First-principles data

TASK run on PbZn3Se2Te2 (Pmm2, #25), on the lattice of CdZn3Se2Te2 (remark: doubtful) finished: electron effective mass = 0.30 m_e
PBEsol run on double perovskite strontium nickel tungstate (I4/m, #87), +2% uniaxial strain along [001], other dimensions held (remark: doubtful) finished: electron effective mass = 0.81 m_e
r2SCAN+D3(BJ)-ATM run on NaLi2AgI4 (Ama2, #40) finished: electron effective mass = 0.31 m_e
PBEsol run on CuGaSi2O6 (R3, #146), +2% biaxial strain in the (0001) plane (remark: doubtful: the gap is so narrow that the bands may be inverted) finished: electron effective mass = 0.35 m_e
HSE06 run on InGa5P2As4 (Pm, #6) finished: electron effective mass = 0.08 m_e
MN12-L run on ordered ZrNBr0.5I0.5 (Pmm2, #25) finished: electron effective mass = 0.51 m_e
HSE06 run on CdAuF5 (P-1, #2), on the lattice of CaAuF5 finished: electron effective mass = 1.26 m_e
r2SCAN run on ordered AlSe0.5S0.5 (P21/m, #11), on the lattice of Ga2SeS (remark: doubtful) finished: electron effective mass = 0.43 m_e